{"compound": "Ba6PdAu2Ag", "space_group": "R3", "system": "neutral Ag-on-Au antisite (next to 6 Ba and 1 Pd), 30-atom cell, from the pure elements", "method": "MACE-MPA-0 (machine-learned potential)", "defect formation enthalpy ΔHf [eV]": 1.1}
{"compound": "monoclinic Cs2ZrCl4Br2", "space_group": "C2/m", "method": "r²SCAN", "V/N [Å3/atom]": 33}